At the LAK on r2SCAN+rVV10 geometries level, 2H-MoSe2 (space group P63/mmc) with Si replacing 2.08% of the Se atoms (6.7×10²⁰ cm⁻³) (non-SOC calculation, bulk layered phase, ordered array of charge-neutral dopants, undoped lattice constants from r2SCAN+rVV10) (remark: not checked against measurements) shows a shift with doping of the lowest-lying state of the split conduction band minimum (CBM) of -0.046 eV, a spectral weight of the lowest level of the split conduction band edge of 36 %, a dopant-induced shift of the second-lowest CBM sublevel of 0.039 eV and an unfolding weight of the second CBM sublevel in order of increasing energy of 50 %.
According to TASK on r2SCAN geometries, the P63mc phase of ZnO incorporating 1.2×10²¹ Tl atoms per cm³ in place of 2.78% of its Zn atoms (non-SOC calculation, ordered array of neutral impurities, host at its undoped r2SCAN lattice constants) (remark: not checked against measurements; its carriers are neither clearly free nor bound; the conduction band edge is ill-defined) has a doping-induced shift of the lowest majority-spin CBM sublevel of -0.844 eV, a percentage spectral weight in the lowest-lying majority-spin level of the split conduction band bottom of 58 %, a doping-induced shift of the second-lowest sublevel of the split conduction band edge (majority spin) of 0.771 eV and a spectral weight of level 2 (second-lowest in energy) of the split conduction band edge, majority spin of 40 %.
At the DFT-r2SCAN level, Mn-substituted InGaZnO4 (R3m, 11.1% of the Zn sublattice, 1.4×10²¹ cm⁻³) (layered Ga/Zn ordering, periodically repeated neutral impurities, r2SCAN lattice of the pure host crystal, spin-orbit coupling not included) (remark: not checked against measurements) shows a doping-induced shift of the lowest majority-spin CBM sublevel of -0.107 eV, a percentage spectral weight in the lowest-lying majority-spin level of the split conduction band bottom of 16 %, a doping-induced shift of the second-lowest sublevel of the split conduction band edge (majority spin) of 0.033 eV and a spectral weight of level 2 (second-lowest in energy) of the split conduction band edge, majority spin of 84 %.